Computed values

DFT-r2SCAN gives MgSrO2 in Cmcm a hole effective mass m_h* harmonically averaged over directions of 1.271 m_e.
As measured, unstrained SnPbS2 (Pnma) has an optical gap of 1.05 eV. DFT-HSE06 gives SnPbS2 in Amm2 (biaxial ε_∥ = -0.5%, (001) plane) a theoretical E_g of 0.94 eV.
optB88-vdW predicts that Sb2InSn in P4/mmm (biaxial ε_∥ = -2%, (001) plane) has a theoretical E_g of 0.00 eV.
r2SCAN+D3(BJ) gives C6H6N2O2Te in P-1 a cell length a of 4.894 angstrom, a unit-cell edge length b of 6.180 angstrom, a c-axis lattice parameter of 13.06 angstrom, a crystallographic density D_x of 2.274 g/cm^3, an average nearest-neighbor distance ⟨d_NN⟩ of 1.184 angstrom and a shortest center-to-vertex distance in the O coordination polyhedron of 0.991 angstrom.